With r2SCAN, we obtain for a vacancy on an As site with N incorporated, near the interface of Al2O3 on GaAs(001) with As termination (0.7 Å into the GaAs from interface 1, the upper As-terminated (001) face of GaAs against Al2O3) (remark: one site in one model; shallow levels aren't counted) a stable charge across the gap of GaAs of 0.00 e.